baddeleyite-type HfO$_2$, nitrogen on the oxygen site, charge +2, spin 1/2, on the O site with 3 Hf at a mean 2.08 Å, about C1 symmetry, nucleus: Hf with 6 O at 2.03 to 2.28 Å and 1 N at 2.14 Å, 2.14 Å from the atom with the most spin / PBEsol on HSE06 geometries (remark: the isotropic part lacks core polarization) / A$_{iso}$(¹⁷⁷Hf) -7.27 MHz / axial part (A∥ − A$_{iso}$)/2 of the ¹⁷⁷Hf hyperfine tensor 0.95 MHz
gas-phase reaction BH2(NEtMe) → BH2(NHMe) + C2H4 / CCSD(T)//PBE0-D3(BJ) (remark: not checked against measurements) / heat of reaction at 298 K (ΔH, negative if exothermic) 79.3 kJ/mol